First-principles data

1. gas-phase dissociative ionization e⁻ + SnMe2(NH2) → SnMe(NH2) + CH3⁺ + 2 e⁻: PBE0-D3(BJ)//ωB97X-D3(BJ) (remark: not checked against measurements) 0 K thermochemical threshold energy 11.26 eV
2. the gas-phase ion-pair formation e⁻ + P(CF3)2 → P(CF3)⁺ (rearranged) + CF3⁻ + e⁻: B2GP-PLYP-D3(BJ)//ωB97X-D3(BJ) (remark: not checked against measurements) 0 K thermochemical threshold energy 9.19 eV
3. loss of Br⁻ from SbBr₃ on gas-phase electron attachment to leave neutral SbBr₂: CCSD(T)//ωB97X-D3(BJ) (remark: not checked against measurements) 0 K thermochemical threshold energy -0.55 eV
4. dissociative electron capture by gaseous BrNO to give NO⁻ and atomic bromine: PBE0-D3(BJ)//ωB97X-D3(BJ) (remark: not checked against measurements) 0 K thermochemical threshold energy 1.04 eV
5. gas-phase ion-pair formation e⁻ + GeMe(OH) → GeMe⁺ + OH⁻ + e⁻: CCSD(T)//ωB97X-D3(BJ) (remark: not checked against measurements) 0 K thermochemical threshold energy 9.67 eV
6. loss of Cl⁻ from S₂Cl₂ on gas-phase electron attachment to leave neutral SSCl, parent molecule: disulfur dichloride: B2GP-PLYP-D3(BJ)//ωB97X-D3(BJ) (remark: not checked against measurements) 0 K thermochemical threshold energy -1.46 eV
7. neutral loss of OH on electron ionization of gaseous TaO(OH) (products: TaO⁺ + OH + 2 e⁻): PBE0-D3(BJ)//ωB97X-D3(BJ) (remark: not checked against measurements) 0 K thermochemical threshold energy 12.84 eV
8. gas-phase dissociative electron attachment e⁻ + PH2(tBu) → PH(tBu) + H⁻: CCSD(T)//ωB97X-D3(BJ) (remark: not checked against measurements) 0 K thermochemical threshold energy 2.73 eV
9. gas-phase dissociative electron attachment e⁻ + MoO(Me-amd)2 → Mo(Me-amd)2⁻ (rearranged) + O, Me-amd: N,N'-dimethylacetamidinato: PBE0-D3(BJ)//ωB97X-D3(BJ) (remark: not checked against measurements) 0 K thermochemical threshold energy 7.42 eV
10. the gas-phase ion-pair formation e⁻ + TaF2Cl3 → TaFCl3⁺ + F⁻ + e⁻: PBE0-D3(BJ)//ωB97X-D3(BJ) (remark: not checked against measurements) 0 K thermochemical threshold energy 9.45 eV
11. reaction BeBr₂(g) + e⁻ → BeBr⁺(g) + Br⁻(g) + e⁻: ωB97M-V//ωB97X-D3(BJ) (remark: not checked against measurements) 0 K thermochemical threshold energy 9.98 eV
12. gas-phase dissociative ionization e⁻ + Rh(acac)(C2H4)2 → Rh(C2H4)2⁺ + acac + 2 e⁻, acac: acetylacetonato: PBE0-D3(BJ)//ωB97X-D3(BJ) (remark: not checked against measurements; a ground state's spin is unsure) 0 K thermochemical threshold energy 10.50 eV